Computed values

[r²SCAN+rVV10] SiMe3Cl adsorbed on α-quartz SiO2(0001) with 9.7 F per nm², not dissociated, surface concentration 0.70E14 cm-2: min. nonbonded d(Cl···Si), Cl in adsorbate, Si in surface = 3.58 angstrom, largest Si-Cl bond length change, adsorbed minus free molecule = 0.010 angstrom